When an ordered Hf0.2Ti0.8C(001) slab (I4/m) (film thickness 8.7 Å) is calculated with r²SCAN, the mean nearest-neighbour distance is 2.132 Å, the film thickness t from the outermost nuclear positions is 6.660 Å and the min. internuclear distance is 2.092 Å.
We ran r²SCAN on a BrClPb(001) slab (Pnma) (film thickness 13.7 Å) and found that its mean nearest-neighbour distance is 2.856 Å, its film thickness t from the outermost nuclear positions is 13.27 Å and its min. internuclear distance is 2.714 Å.
When a 2D form of AsSb2Se2 (C2/m) (1 monolayer) is calculated with HSE06+D3, the mean nearest-neighbour distance is 2.530 Å, the thickness t measured between outermost atomic centres is 2.665 Å, the cell parameter a is 3.990 Å and the unit-cell edge length b is 24.01 Å.
When the (10-10) surface of kotulskite (PdTe) (P63/mmc) (7.2 Å film) is calculated with r²SCAN, the mean nearest-neighbour distance is 2.733 Å, the film thickness t from the outermost nuclear positions is 5.765 Å and the min. internuclear distance is 2.716 Å.
When a CNTa2(11-20) slab (P-6m2) (film thickness 4.5 Å) is calculated with r²SCAN, the mean nearest-neighbour distance is 2.095 Å, the film thickness t from the outermost nuclear positions is 2.795 Å and the min. internuclear distance is 2.046 Å.
When an ordered Cd0.75Zn0.25S0.5Te0.5(11-20) slab (P3m1) (film thickness 4.3 Å) is calculated with HSE06, the mean nearest-neighbour distance is 2.467 Å, the film thickness t from the outermost nuclear positions is 3.154 Å and the min. internuclear distance is 2.269 Å.
We ran r²SCAN on a RhRu5(100) slab (C2/m) (film thickness 14.1 Å) and found that its mean nearest-neighbour distance is 2.588 Å, its film thickness t from the outermost nuclear positions is 13.47 Å and its min. internuclear distance is 2.478 Å.
When a NbO4Ti(100) slab (Pmma) (film thickness 5.8 Å) is calculated with r²SCAN, the mean nearest-neighbour distance is 1.858 Å, the film thickness t from the outermost nuclear positions is 4.796 Å and the min. internuclear distance is 1.810 Å.